Computed values

EAM (force field) predicts that intermetallic CoAg (#164) has an elastic stiffness coefficient c44 of 38.56 GPa and a VRH Poisson's ratio of 0.346.
PET-OMAD-S (machine-learned potential) gives the barium hafnium selenide Ba₂HfSe₄ (#139) an elastic stiffness coefficient c44 of 16.58 GPa, a VRH Poisson's ratio of 0.294, a longitudinal sound speed in the polycrystalline material of 3.726 km s⁻¹, an isotropic aggregate VS of 2.012 km s⁻¹ and a Debye temperature from elastic constants of 214.6 K.
PET-OMAD-S (machine-learned potential) gives the zinc tin selenide Zn₃SnSe₄ (#121) (remark: doubtful: the cell is unstable against strain in DFT) an elastic stiffness coefficient c44 of 8.13 GPa, a VRH Poisson's ratio of 0.417, a longitudinal sound speed in the polycrystalline material of 3.584 km s⁻¹, an isotropic aggregate VS of 1.353 km s⁻¹ and a Debye temperature from elastic constants of 155.2 K.
MACE-MPA-0 (machine-learned potential) gives intermetallic Fe₇Co (#139) an elastic stiffness coefficient c44 of 133.1 GPa, a VRH Poisson's ratio of 0.293, a longitudinal sound speed in the polycrystalline material of 6.656 km s⁻¹, an isotropic aggregate VS of 3.603 km s⁻¹ and a Debye temperature from elastic constants of 525.3 K.
MACE-MPA-0 (machine-learned potential) predicts that intermetallic FeCo₇Ni₂ (#156) has an elastic stiffness coefficient c44 of 63.59 GPa and a VRH Poisson's ratio of 0.314.
MACE-MPA-0 (machine-learned potential) gives intermetallic NiCu₂Al (#119) an elastic stiffness coefficient c44 of 106.9 GPa, a VRH Poisson's ratio of 0.323, a longitudinal sound speed in the polycrystalline material of 5.504 km s⁻¹, an isotropic aggregate VS of 2.812 km s⁻¹ and a Debye temperature from elastic constants of 409.9 K.
PET-MAD-S 1.6 (machine-learned potential) predicts that Hf2Pt3Pd (P4mm) has an elastic stiffness coefficient c44 of 69.74 GPa and a VRH Poisson's ratio of 0.369.
PET-MAD-S 1.6 (machine-learned potential) predicts that TaMo2C2 (P4/mbm) has an elastic stiffness coefficient c44 of 89.83 GPa, a maximum phonon frequency at Γ (simulation cell) of 549.2 cm⁻¹ and a VRH Poisson's ratio of 0.354.
SevenNet-0+D3(BJ) (machine-learned potential) gives the yttrium lutetium oxide YLuO₃ (#161) an elastic stiffness coefficient c44 of 68.82 GPa, a VRH Poisson's ratio of 0.313, a longitudinal sound speed in the polycrystalline material of 5.602 km s⁻¹, an isotropic aggregate VS of 2.922 km s⁻¹ and a Debye temperature from elastic constants of 404.0 K.
PET-OMAD-S (machine-learned potential) predicts that Cd₃SSeTe (#186) has an elastic stiffness coefficient c44 of 8.44 GPa, a VRH Poisson's ratio of 0.381, a longitudinal sound speed in the polycrystalline material of 3.444 km s⁻¹, an isotropic aggregate VS of 1.512 km s⁻¹ and a Debye temperature from elastic constants of 165.7 K.
EAM (force field) predicts that intermetallic PtCu₃ (#69) has an elastic stiffness coefficient c44 of 87.81 GPa, a VRH Poisson's ratio of 0.352, a longitudinal sound speed in the polycrystalline material of 4.128 km s⁻¹, an isotropic aggregate VS of 1.970 km s⁻¹ and a Debye temperature from elastic constants of 289.6 K.
rigid-ion Morse (force field) predicts that Sr4CaO5 (I4/m) has an elastic stiffness coefficient c44 of 30.85 GPa, a VRH Poisson's ratio of 0.268, a longitudinal sound speed in the polycrystalline material of 5.446 km s⁻¹, an isotropic aggregate VS of 3.064 km s⁻¹ and a Debye temperature from elastic constants of 400.2 K.
PET-OMat-S (machine-learned potential) gives the hafnium zirconium carbide Hf₅Zr₂C₇ (#139) an elastic stiffness coefficient c44 of 150.6 GPa and a VRH Poisson's ratio of 0.212.
SevenNet-l3i5 (machine-learned potential) gives intermetallic RuIr₅Ga₄ (#123) an elastic stiffness coefficient c44 of 48.17 GPa, a VRH Poisson's ratio of 0.407, a longitudinal sound speed in the polycrystalline material of 4.572 km s⁻¹, an isotropic aggregate VS of 1.814 km s⁻¹ and a Debye temperature from elastic constants of 251.1 K.
PET-MAD-S 1.6 (machine-learned potential) gives the zirconium titanium vanadium carbide Zr₂TiVC₄ (#160) an elastic stiffness coefficient c44 of 178.6 GPa, a VRH Poisson's ratio of 0.207, a longitudinal sound speed in the polycrystalline material of 8.647 km s⁻¹, an isotropic aggregate VS of 5.256 km s⁻¹ and a Debye temperature from elastic constants of 769.8 K.
SevenNet-l3i5 (machine-learned potential) gives Sc4BBi2 (I4/mmm) an elastic stiffness coefficient c44 of 17.04 GPa, a VRH Poisson's ratio of 0.273, a longitudinal sound speed in the polycrystalline material of 4.114 km s⁻¹, an isotropic aggregate VS of 2.297 km s⁻¹ and a Debye temperature from elastic constants of 266.5 K.